{"compound": "alpha-ThSi2-type LaSi2", "space_group": "I41/amd", "method": "isotropic Eliashberg theory in PBEsol", "Tc (isotropic Migdal–Eliashberg) [K]": 2.2, "measured": "superconducting temperature = 2.3 K (tetragonal)"}
{"compound": "NaCl-type ThN", "method": "isotropic Eliashberg theory in PBEsol", "Tc (isotropic Migdal–Eliashberg) [K]": 1.1, "measured": "superconducting temperature = 3.2 K"}
{"compound": "BaRhSi", "space_group": "P4/nmm", "method": "isotropic Eliashberg theory in PBEsol", "Tc (isotropic Migdal–Eliashberg) [K]": 0.0}
{"compound": "CaRh6As4", "space_group": "P-6m2", "method": "isotropic Eliashberg theory in PBEsol", "Tc (isotropic Migdal–Eliashberg) [K]": 0.6}
{"compound": "PaRh6As4", "space_group": "P-6m2", "method": "isotropic Eliashberg theory in PBEsol", "Tc (isotropic Migdal–Eliashberg) [K]": 1.8}
{"compound": "SrAlSi", "space_group": "P-6m2", "method": "isotropic Eliashberg theory in PBEsol", "Tc (isotropic Migdal–Eliashberg) [K]": 4.5, "measured": "SrAlSi (phase not stated): superconducting temperature = 5.1 K"}
{"compound": "NaPt3B", "space_group": "P6/mmm", "method": "isotropic Eliashberg theory in PBEsol", "Tc (isotropic Migdal–Eliashberg) [K]": 0.0}
{"compound": "RbCd2Bi2", "space_group": "I4/mmm", "method": "isotropic Eliashberg theory in PBEsol", "Tc (isotropic Migdal–Eliashberg) [K]": 1.3}